Computed values

Crystal & Theory & Remark & 0 K thermochemical threshold energy [eV] \\
\hline
gas-phase ion-pair formation e⁻ + AlH2(NHtBu) → AlH2⁻ + NHtBu⁺ (rearranged) + e⁻ & ωB97M-V//ωB97X-D3(BJ) & not checked against measurements & 8.24 \\
appearance of Cl⁺ from gaseous SFCl under electron impact (co-products: SF + 2 e⁻) & CCSD(T)//ωB97X-D3(BJ) & not checked against measurements & 15.64 \\
the gas-phase dissociative ionization e⁻ + TeMe(SH) → TeMe + SH⁺ + 2 e⁻ & B2GP-PLYP-D3(BJ)//ωB97X-D3(BJ) & not checked against measurements & 12.45 \\
e + RuF₂(CO)₄ → F + RuF(CO)₄+ + 2e (dissociative ionization, gas phase) & r2SCAN-D4//ωB97X-D3(BJ) & not checked against measurements & 11.70 \\